First-principles data

At the MACE-MPA-0 (machine-learned potential) level, Mo3Ag (space group Pm-3n) shows a longitudinal speed of sound in a polycrystal of 5.881 km/s, a transverse speed of sound in a polycrystal of 2.494 km/s and an elastic Debye temperature of 333.3 K. At the HSE06 level, TaW4 (space group P-1) shows a calculated band gap of 0.00 eV. According to r2SCAN, TiZrTa2N4 (space group Pmm2) has an electron-phonon coupling constant λ of 0.510 and an electrons' mean free path at 300 K of 5.371 nm. At the PBEsol level, Zr2CN (space group I41/amd) (keeping the Ti2CN lattice) shows a density of states within about 0.2 eV of the Fermi level of 0.207 states/eV per atom. According to r2SCAN, Ga3Al2N4As (space group Cm) has a mean distance from the As site to its 4 nearest neighbours of 2.323 Å. According to PBEsol, Mg3Cd2Se5 (space group I-4m2) has a lowest optical phonon at the zone centre (negative if imaginary) of 37.99 cm⁻¹. At the PBEsol level, CuAlS2 (space group R-3m) shows a highest zone-centre vibration of the computed cell of 484.2 cm⁻¹. At the PBEsol level, Y2Ni2Ga (space group Immm) (+0.75% equibiaxial strain in (001)) shows a volume of 18.0 Å³ per atom. At the WC level, Heusler TiCo2Ga (+3% equibiaxial strain in (001)) shows a magnetic moment of 0.23 μB per atom. Measurements on unstrained TiCo2Ga (L2_1, Fm-3m) find a saturation moment per atom of 0.188 μB. According to LDA, Nb2V3Al (space group R-3m) (remark: doubtful: it includes the strain energy of another functional's geometry) has a formation energy of -0.10 eV per atom. According to HSE06, Mg3Se2Te (space group Imm2) has a formation energy of -1.28 eV per atom. At the r2SCAN+rVV10 level, SnPbGe2Te6 (space group P312) (-0.5% equibiaxial strain in (0001)) shows a lowest optical phonon at the zone centre (negative if imaginary) of 26.21 cm⁻¹. At the HSE06 level, Li2ZnSiTe4 (space group I-42m) shows a calculated smallest direct gap of 1.837 eV. At the MACE-MPA-0 (machine-learned potential) level, La2AuSi (space group Pmmm) (remark: doubtful: it relaxed to a cell whose proportions differ from the given one's by over 8%) shows a bulk modulus of 62 GPa. According to r2SCAN, Nb3Co2Cu (space group P-3m1) (-2% uniaxial strain along [11-20]) has a lowest optical phonon at the zone centre (negative if imaginary) of 111.0 cm⁻¹. At the M06 level, Sb3O4Br (space group P4/mmm) shows a calculated band gap of 2.27 eV. At the r2SCAN level, CaZrPd2 (space group P4/mmm) shows a formation energy of -0.70 eV per atom. At the PET-MAD-S 1.6 (machine-learned potential) level, Au2AgAl (space group P4/mmm) shows a bulk modulus of 109 GPa. According to HISS, RuRhCdSn (space group F-43m) has a bulk modulus of 197 GPa. At the PBEsol level, Zn3In3As2PTe3 (space group Cm) shows an electron effective mass of 0.03 electron masses. At the vdW-DF2 level, Ba2HFBr2 (space group P-4m2) shows a lowest optical phonon at the zone centre (negative if imaginary) of 71.14 cm⁻¹. At the PBEsol level, hcp Al (+1.6% axial strain along [0001] at fixed cross-section) (remark: without LO-TO splitting) shows a highest zone-center phonon of 301 cm⁻¹. At the PET-OMAD-S (machine-learned potential) level, Nb3Ru (space group Pm-3n) shows a bulk modulus of 191 GPa. At the r2SCAN level, Sr2CN2F2 (space group P-3m1) shows a calculated smallest direct gap of 4.126 eV. According to HSE06, Mg5ZnO6 (space group P-6m2) (+2% equibiaxial strain in (11-20)) has a calculated band gap of 4.33 eV. According to MACE-MPA-0 (machine-learned potential), Cs2Ag2ZrS3Se (space group P1) (remark: without LO-TO splitting) has a highest zone-center phonon of 343 cm⁻¹. At the PET-MAD-S 1.6 (machine-learned potential) level, Ra3SrSe4 (space group Cmmm) shows a lowest optical phonon at the zone centre (negative if imaginary) of 49.42 cm⁻¹. At the r2SCAN level, Mg4ZnS2Te3 (space group R3m) shows a hole mass (harmonic mean over directions) of 0.414 m_e. According to HSE06, Heusler MnFe2Si (-1.6% equibiaxial strain in (110)) (remark: doubtful) has a lowest optical phonon at the zone centre (negative if imaginary) of -741.4 cm⁻¹. According to PBEsol, MgGa2Se3Te (space group P1) (uniaxial strain ε = +0.75% along [010]) has a volume of 26.7 Å³ per atom. According to r2SCAN, BaAlP2O8 (space group P-3m1) has a lowest optical phonon at the zone centre (negative if imaginary) of 23.76 cm⁻¹. At the CHGNet 0.3.0+D3(BJ) (machine-learned potential) level, RbKZnSn (space group P21/m) (+3.6% (001) biaxial strain, out-of-plane dimension fixed) (remark: doubtful: it relaxed to a cell whose proportions differ from the given one's by over 8%) shows a lowest optical phonon at the zone centre (negative if imaginary) of -62.76 cm⁻¹.